Computed values

- Ba₀.₅Pb₀.₅HfO₃/LaScO₃ on a (001) LaScO₃ substrate: a dielectric-dependent hybrid + SOC band offset VBM(first layer) − VBM(second layer) 0.492 eV, calculated energy gap of the first layer 3.998 eV, calculated energy gap of the second layer 6.168 eV
- amorphous Ca₀.₉Hf₀.₁O₁.₁/WS₂ monolayer interface: r²SCAN with hybrid band edges (remark: a learned potential made the glass; this method failed its lab check) band offset CBM(insulator) − CBM(semiconductor) 2.823 eV, band offset VBM(semiconductor) − VBM(insulator) 0.002 eV
- tetragonal BaTiO₃ (110) contacted by TiAl₃ (001): r²SCAN+rVV10 with HSE06 band edges (remark: this method failed a lab check: a barrier's change between two metals on one substrate) electron barrier height 0.05 eV, hole barrier height 3.23 eV
- amorphous ZrO₂–CaTa interface: DFT-r2SCAN (remark: a learned potential made the glass) work function Φ of the detached electrode 2.958 eV, unrelaxed interfacial separation energy per unit area 3.419 J/m²
- ScZr on amorphous SiO2: r²SCAN with HSE06 band edges (remark: a learned potential made the glass; doubtful) hole barrier height 5.712 eV
- amorphous In₀.₆Ti₀.₄O₁.₇/GaN interface: DFT-r2SCAN (remark: a learned potential made the glass) dielectric film density 5.339 g/cm3, electronic contribution to the insulator's dielectric constant 4.363
- ZnSnP₂ (110) contacted by Ba₃SnO (110): r²SCAN+rVV10 with HSE06 band edges (remark: this method failed a lab check: a barrier's change between two metals on one substrate) electron barrier height 0.59 eV, hole barrier height 1.13 eV
- InAsP (31.25% P)/InAs on a (001) AlSb substrate: HSE06 + SOC band offset CBM(second layer) − CBM(first layer) -0.141 eV, band offset VBM(first layer) − VBM(second layer) -0.055 eV, calculated energy gap of the first layer 0.371 eV, calculated energy gap of the second layer 0.175 eV
- Ir (111)/CaZrO₃ (001) stack: r²SCAN+rVV10 separation between the metal and substrate slabs 2.00 Å
- P-3m1 Ta2C(01-11) on Pnma PtGe(001): r²SCAN+rVV10 interfacial work of separation 2.93 J/m², minimum atom–atom distance between film and substrate 2.32 Å, contact potential difference -0.24 eV
- V₂AlC (0001)/LaSF (001): r²SCAN+rVV10 minimum atom–atom distance between film and substrate 2.31 Å, interfacial dipole energy 0.51 eV
- TbMg (100)/AgAlS₂ (101): r²SCAN+rVV10 (remark: this method failed a lab check: work of separation) interfacial work of separation 2.61 J/m²
- β-Al1.5Ga0.5O3/β-AlGaO3 on β-Al1.5Ga0.5O3(001): a dielectric-dependent hybrid + SOC (remark: this method failed a lab check: barrier for holes) band offset VBM(first layer) − VBM(second layer) -0.165 eV
- K₀.₅Na₀.₅NbO₃/SrGeO₃ on a (001) SrTiO₃ substrate: a dielectric-dependent hybrid + SOC band offset VBM(first layer) − VBM(second layer) -0.211 eV, calculated energy gap of the first layer 3.110 eV, calculated energy gap of the second layer 2.206 eV
- GaSb (100)/CuInTe₂ (001), coincidence cell 2: r²SCAN+rVV10 (remark: not checked against measurements) band offset VBM(film) − VBM(substrate) -0.13 eV, band offset CBM(film) − CBM(substrate) -0.13 eV
- Ba₃TiS₅ (001)/PbSe (100): r²SCAN+rVV10 interfacial work of separation 0.62 J/m², minimum atom–atom distance between film and substrate 2.62 Å, interfacial dipole energy -1.85 eV
- Si (110) covered by ZrGa: DFT-r2SCAN interfacial energy γ 0.09 J/m²
- 6H-SiC (000-1) covered by V₂C: DFT-r2SCAN interfacial energy γ 2.67 J/m²
- MoSi2 on Si(110), with segregated W: r²SCAN with HSE06 band edges (remark: this method failed its lab check) electron barrier height 0.56 eV, hole barrier height 0.56 eV
- Zr₉S₂ (110)/KTaO₃ (110): r²SCAN+rVV10 (remark: this method failed a lab check: work of separation) interfacial work of separation 2.21 J/m²
- F-43m InP(110) on P-4m2 AlGaAs2(100) [zincblende (110)]: r²SCAN+rVV10 (remark: not checked against measurements) band offset VBM(film) − VBM(substrate) -0.12 eV, band offset CBM(film) − CBM(substrate) -0.44 eV
- CuZn(110) on Ta-ended TaB2(0001) (aluminium diboride structure): r²SCAN+rVV10 interfacial work of separation 4.09 J/m², min(W_sep, 2γ_metal) 3.23 J/m², contact angle θ 0 °, separation between the metal and substrate slabs 2.15 Å
- Be (0001)/BaAg₅ (10-10): r²SCAN+rVV10 interfacial work of separation 1.92 J/m², minimum atom–atom distance between film and substrate 2.26 Å, contact potential difference 1.27 eV
- Sn₂S₃ (101)/Bi₂O₂Se (103): r²SCAN+rVV10 with HSE06 band edges band offset VBM(film) − VBM(substrate) 0.67 eV
- TiSi₂ (010) [Cmcm]/MgTe₂ (100): r²SCAN+rVV10 minimum atom–atom distance between film and substrate 2.61 Å, interfacial dipole energy -0.18 eV
- Ni₃Sn₄ (001)/RbCl (100): r²SCAN+rVV10 minimum atom–atom distance between film and substrate 2.53 Å, interfacial dipole energy 1.21 eV
- Sn (100)/graphite-type C (0001) stack: r²SCAN+rVV10 (remark: this method failed its lab check) interfacial work of separation 0.41 J/m², min(W_sep, 2γ_metal) 0.41 J/m², contact angle θ 108 ° [experiment: Sn on C (graphite): work of adhesion = 0.07 J/m² (1373 K, liquid metal, wetting angle)]
- InAs (110)/Cu₃TaS₄ (110): r²SCAN+rVV10 with HSE06 band edges band offset VBM(film) − VBM(substrate) 0.70 eV, band offset CBM(film) − CBM(substrate) -1.86 eV
- amorphous Ho0.7Ta0.3O1.8 on GaN: r²SCAN with hybrid band edges (remark: a learned potential made the glass; 4f levels left out) band offset VBM(semiconductor) − VBM(insulator) 1.097 eV
- GaAsSb (43.75% Sb)/In₀.₄₃₇₅Ga₀.₅₆₂₅As₀.₉₃₇₅Sb₀.₀₆₂₅ on a (001) In₀.₉₃₇₅Al₀.₀₆₂₅P substrate: HSE06 + SOC band offset CBM(second layer) − CBM(first layer) -0.415 eV, band offset VBM(first layer) − VBM(second layer) 0.244 eV, calculated energy gap of the first layer 0.743 eV, calculated energy gap of the second layer 0.572 eV
- SrMg₂As₂ (0001)/Ba₃V₂O₈ (0001): r²SCAN+rVV10 interfacial work of separation 0.55 J/m², minimum atom–atom distance between film and substrate 2.11 Å, interfacial dipole energy 2.53 eV
- LiCl (100)/KMgF₃ (100): r²SCAN+rVV10 with HSE06 band edges band offset VBM(film) − VBM(substrate) 2.03 eV, band offset CBM(film) − CBM(substrate) 0.13 eV